Simulation summary

We ran PBEsol0 on Pb5CdSe3Te3 (P3m1) and found that its elastic constant C33 is 75.89 GPa, its elastic constant C44 is 31.32 GPa, its Poisson's ratio (Hill average) is 0.324, its longitudinal speed of sound in a polycrystal is 3.151 km/s, its transverse speed of sound in a polycrystal is 1.607 km/s and its elastic Debye temperature is 173.4 K.

We ran DFT-PBEsol on YLuAgO2 (I4mm) and found that its elastic constant C33 is 129.4 GPa, its elastic constant C44 is 21.31 GPa, its Poisson's ratio (Hill average) is 0.310, its longitudinal speed of sound in a polycrystal is 4.198 km/s, its transverse speed of sound in a polycrystal is 2.201 km/s and its elastic Debye temperature is 284.4 K.

We ran DFT-PBEsol on ZrNbCSn (P-3m1) and found that its elastic constant C33 is 260.9 GPa, its elastic constant C44 is 111.9 GPa, its Poisson's ratio (Hill average) is 0.255, its longitudinal speed of sound in a polycrystal is 5.889 km/s, its transverse speed of sound in a polycrystal is 3.376 km/s and its elastic Debye temperature is 438.5 K.

We ran DFT-PBEsol on Mg4Cu2SnGe (P-6m2) and found that its elastic constant C33 is 77.13 GPa, its elastic constant C44 is 24.39 GPa, its Poisson's ratio (Hill average) is 0.368, its longitudinal speed of sound in a polycrystal is 4.210 km/s, its transverse speed of sound in a polycrystal is 1.925 km/s and its elastic Debye temperature is 244.5 K.

When NbW4MoC6 (P-6m2) is calculated with DFT-PBEsol, the elastic constant C33 is 924.9 GPa, the elastic constant C44 is 259.0 GPa, the Poisson's ratio (Hill average) is 0.227, the longitudinal speed of sound in a polycrystal is 7.365 km/s, the transverse speed of sound in a polycrystal is 4.379 km/s and the elastic Debye temperature is 660.9 K.

When Mg2Y3Al (P-3m1) is calculated with DFT-PBEsol, the elastic constant C33 is 120.6 GPa, the elastic constant C44 is 27.07 GPa, the Drude plasma energy (mean over directions) is 3.016 eV, the Drude plasma energy (in the basal plane) is 3.070 eV, the Drude plasma energy (along c) is 2.907 eV and the resistivity times mean free path, ρλ (mean over directions) is 16.75 10⁻¹⁶ Ω m².

When Ca4Ag (I4/m) is calculated with DFT (LDA), the elastic constant C33 is 48.84 GPa, the elastic constant C44 is 13.23 GPa, the Poisson's ratio (Hill average) is 0.360, the longitudinal speed of sound in a polycrystal is 3.506 km/s, the transverse speed of sound in a polycrystal is 1.638 km/s and the elastic Debye temperature is 172.0 K.

We ran DFT-HSE06 on Ca2HgNP (P4/mmm) and found that its elastic constant C33 is 157.6 GPa, its elastic constant C44 is 41.73 GPa, its Poisson's ratio (Hill average) is 0.238, its longitudinal speed of sound in a polycrystal is 4.995 km/s, its transverse speed of sound in a polycrystal is 2.929 km/s and its elastic Debye temperature is 357.2 K.

We ran DFT-PBEsol on ScCu2AlO4 (P-3m1) and found that its elastic constant C33 is 477.0 GPa, its elastic constant C44 is 27.11 GPa, its Poisson's ratio (Hill average) is 0.340, its longitudinal speed of sound in a polycrystal is 6.979 km/s, its transverse speed of sound in a polycrystal is 3.438 km/s and its elastic Debye temperature is 513.2 K.

We ran DFT-PBEsol on BiFeB2O6 (R-3) (remark: not the ground state) and found that its elastic constant C33 is 163.5 GPa, its elastic constant C44 is 58.97 GPa, its largest spin moment on one atom is 3.958 μB, its Poisson's ratio (Hill average) is 0.322, its longitudinal speed of sound in a polycrystal is 6.310 km/s and its transverse speed of sound in a polycrystal is 3.236 km/s.

We ran HSE06+D3(BJ) on Hf2TaSe4Te2 (P3m1) and found that its elastic constant C33 is 66.92 GPa, its elastic constant C44 is 24.29 GPa and its Poisson's ratio (Hill average) is 0.198.

We ran DFT-HSE06 on WPt3Zn2 (P4/mmm) and found that its elastic constant C33 is 291.8 GPa, its elastic constant C44 is 92.12 GPa, its Poisson's ratio (Hill average) is 0.300, its longitudinal speed of sound in a polycrystal is 4.425 km/s, its transverse speed of sound in a polycrystal is 2.364 km/s and its elastic Debye temperature is 321.5 K.

We ran DFT-PBEsol on Au8OF6 (R-3) and found that its elastic constant C33 is 107.8 GPa, its elastic constant C44 is 6.25 GPa, its Poisson's ratio (Hill average) is 0.461, its longitudinal speed of sound in a polycrystal is 2.973 km/s, its transverse speed of sound in a polycrystal is 0.803 km/s and its elastic Debye temperature is 110.1 K.

When Zn2Ag2Al (I4/mmm) is calculated with DFT-PBEsol, the elastic constant C33 is 128.9 GPa, the elastic constant C44 is 20.54 GPa, the Drude plasma energy (mean over directions) is 8.718 eV, the Drude plasma energy (in the basal plane) is 9.088 eV, the Drude plasma energy (along c) is 7.927 eV and the resistivity times mean free path, ρλ (mean over directions) is 8.396 10⁻¹⁶ Ω m².

When ZrNb3S8 (P-3m1) is calculated with HSE06+D3(BJ), the elastic constant C33 is 75.73 GPa, the elastic constant C44 is 27.86 GPa and the Poisson's ratio (Hill average) is 0.178.

When K2AgIrH6 (P-3m1) is calculated with rev-vdW-DF2, the elastic constant C33 is 131.7 GPa, the elastic constant C44 is 3.66 GPa and the Poisson's ratio (Hill average) is 0.283.

When Hf2Zr3TiN6 (P-62m) is calculated with DFT-PBEsol, the elastic constant C33 is 559.6 GPa, the elastic constant C44 is 123.7 GPa, the Poisson's ratio (Hill average) is 0.252, the longitudinal speed of sound in a polycrystal is 7.186 km/s, the transverse speed of sound in a polycrystal is 4.139 km/s and the elastic Debye temperature is 610.2 K.

When MgBe2ZnS4 (P-42m) is calculated with DFT-PBEsol, the elastic constant C33 is 126.3 GPa, the elastic constant C44 is 46.23 GPa, the highest zone-centre vibration of the computed cell is 559.1 cm⁻¹, the Poisson's ratio (Hill average) is 0.298, the longitudinal speed of sound in a polycrystal is 6.780 km/s and the transverse speed of sound in a polycrystal is 3.635 km/s.

We ran DFT-PBEsol on CaLa2Ru (P4/mmm) and found that its elastic constant C33 is 53.13 GPa, its elastic constant C44 is 6.32 GPa, its Drude plasma energy (mean over directions) is 2.986 eV, its Drude plasma energy (in the basal plane) is 3.244 eV, its Drude plasma energy (along c) is 2.385 eV and its resistivity times mean free path, ρλ (mean over directions) is 19.04 10⁻¹⁶ Ω m².

When stannite-type Cu2CdSiTe4 is calculated with DFT-r2SCAN, the elastic constant C33 is 70.66 GPa, the elastic constant C44 is 33.10 GPa, the Poisson's ratio (Hill average) is 0.327, the longitudinal speed of sound in a polycrystal is 4.024 km/s, the transverse speed of sound in a polycrystal is 2.042 km/s and the elastic Debye temperature is 224.4 K.

We ran DFT-PBEsol on CsNCO (R3m) and found that its elastic constant C33 is 26.84 GPa, its elastic constant C44 is 2.56 GPa, its Poisson's ratio (Hill average) is 0.394, its longitudinal speed of sound in a polycrystal is 2.581 km/s, its transverse speed of sound in a polycrystal is 1.080 km/s and its elastic Debye temperature is 122.1 K.

When W4Cr (I4/m) is calculated with DFT-PBEsol, the elastic constant C33 is 530.5 GPa, the elastic constant C44 is 132.3 GPa, the Poisson's ratio (Hill average) is 0.301, the longitudinal speed of sound in a polycrystal is 5.336 km/s, the transverse speed of sound in a polycrystal is 2.845 km/s and the elastic Debye temperature is 384.8 K.

We ran DFT-PBEsol on Mg4CdO5 (I4/m) and found that its elastic constant C33 is 263.7 GPa, its elastic constant C44 is 111.0 GPa, its Poisson's ratio (Hill average) is 0.238, its longitudinal speed of sound in a polycrystal is 7.800 km/s, its transverse speed of sound in a polycrystal is 4.572 km/s and its elastic Debye temperature is 695.9 K.

When La2AgNiSb2 (P-6m2) is calculated with DFT-PBEsol, the elastic constant C33 is 81.18 GPa, the elastic constant C44 is 39.35 GPa, the Drude plasma energy (mean over directions) is 2.410 eV, the Drude plasma energy (in the basal plane) is 2.650 eV, the Drude plasma energy (along c) is 1.838 eV and the resistivity times mean free path, ρλ (mean over directions) is 20.20 10⁻¹⁶ Ω m².